hybrid DFT (HSE06) gives 2H-Te₂W in #194 a median energy of optical transitions of 4.124 eV.
DFT (PBEsol) predicts that F₃La in #194 (under uniaxial strain of +1% in the [0001] direction) has a median energy of optical transitions of 11.27 eV, an E(ε) − E(0) of 0.715 meV/atom and a stress along the uniaxial loading direction (positive for tension) of 2.180 GPa.
TASK gives O₃PbSn in #161 a median energy of optical transitions of 8.233 eV.
DFT (r2SCAN) predicts that KAlSe2 in I4/mcm (+1.2% biaxial strain in the (001) plane) has a median energy of optical transitions of 6.645 eV, an E(ε) − E(0) of 1.232 meV/atom and a mean in-plane stress (negative in compression) of 0.664 GPa.
DFT (PBEsol) predicts that Sr2Bi2O7 in C2/m has a median energy of optical transitions of 5.027 eV.
r²SCAN+D3(BJ) gives CO2 in Cmce a median energy of optical transitions of 9.941 eV.
LAK gives W3MoO12 in I4mm a median energy of optical transitions of 5.000 eV.
hybrid DFT (HSE06) gives Cd₂MgO₆W in #14 a median energy of optical transitions of 7.565 eV.
r²SCAN+D3(BJ) gives Br₇STa₃ in #8 (under uniaxial strain of -1.5% in the [010] direction) a median energy of optical transitions of 5.336 eV, an E(ε) − E(0) of 1.960 meV/atom and a stress along the uniaxial loading direction (positive for tension) of -1.639 GPa.
DFT (PBEsol) predicts that AgBC₄N₄ in #215 (biaxially strained by -0.8% in the (001) plane) has a median energy of optical transitions of 7.559 eV, an E(ε) − E(0) of 0.129 meV/atom and a mean in-plane stress (negative in compression) of -0.107 GPa.
DD-PBE0 predicts that C₂N₄Si in #224 (biaxially strained by +3.6% in the (111) plane, cell otherwise fixed) has a median energy of optical transitions of 9.647 eV.
DFT (PBEsol) predicts that Cd₃GeO₄ in #1 has a median energy of optical transitions of 4.585 eV and a directionally averaged hole effective mass (harmonic mean) of 0.538 m0.
HSE06+BSE predicts that ordered SnSe₀.₅Te₀.₅ in #8 has a median energy of optical transitions of 2.450 eV.
TASK gives CoSiTa in #216 a median energy of optical transitions of 3.739 eV.
DFT (PBEsol) predicts that Cd2LuSbO6 in C2/m (on the lattice of Ca2LuSbO6) has a median energy of optical transitions of 7.538 eV.
DFT (PBEsol) gives CdI2-type Se₂Sn a median energy of optical transitions of 3.613 eV.
DFT (r2SCAN) predicts that C₆Cu₃LiNa₂ in #155 (same cell size and shape as Na₂LiAu₃C₆) has a median energy of optical transitions of 4.927 eV.
DFT (r2SCAN) predicts that BiInO₇Si₂ in #5 has a median energy of optical transitions of 9.369 eV.
DFT (PBEsol) predicts that anatase O₂Ti in #141 (under uniaxial strain of -1% in the [100] direction) has a median energy of optical transitions of 5.403 eV, an E(ε) − E(0) of 0.897 meV/atom and a stress along the uniaxial loading direction (positive for tension) of -2.379 GPa.
DFT (r2SCAN) predicts that stannite Cu₂S₄SiZn has a median energy of optical transitions of 6.065 eV.
DFT (PBEsol) gives Pb₃SeTe₂ in #139 a median energy of optical transitions of 1.975 eV.
DFT (PBEsol) gives yavapaiite-type GeO₈P₂Sr in #12 (biaxially strained by +2.4% in the (001) plane) a median energy of optical transitions of 11.27 eV, an E(ε) − E(0) of 8.878 meV/atom and a mean in-plane stress (negative in compression) of 5.087 GPa.
DFT (PBEsol) predicts that CaPb₄Se₅ in #87 (same cell size and shape as CaPb₄S₅) has a median energy of optical transitions of 2.696 eV.
G0W0+BSE gives AgCdCsTe₂ in #119 a median energy of optical transitions of 4.787 eV.
HSE06+BSE gives Se₂Si in #72 (under an applied pressure of 6 GPa) a median energy of optical transitions of 5.928 eV.
DFT (LDA) gives AsB₄BiSb₂ in #38 (biaxially strained by -0.8% in the (001) plane) a median energy of optical transitions of 4.562 eV.
DFT (PBEsol) gives Ag₂GaGeO₆Y in #5 (same cell size and shape as Ag₂InGaGeO₆) a median energy of optical transitions of 7.139 eV.
AM05 predicts that Ca4TeSF4 in Cmmm (+2.4% uniaxial strain along [010]) has a median energy of optical transitions of 5.548 eV.
DFT (r2SCAN) predicts that Ag₃CuS₂ in #88 (biaxially strained by -0.8% in the (001) plane) has a median energy of optical transitions of 4.092 eV, an E(ε) − E(0) of 0.308 meV/atom and a mean in-plane stress (negative in compression) of -0.237 GPa.
DFT (PBEsol) predicts that O₄Rb₃Re in #44 (remark: doubtful) has a median energy of optical transitions of 6.845 eV.
HSE06+BSE predicts that ClInSe in #59 has a median energy of optical transitions of 5.100 eV.
DFT (PBEsol) predicts that SrCaZr2O6 in P4/mmm has a median energy of optical transitions of 7.391 eV.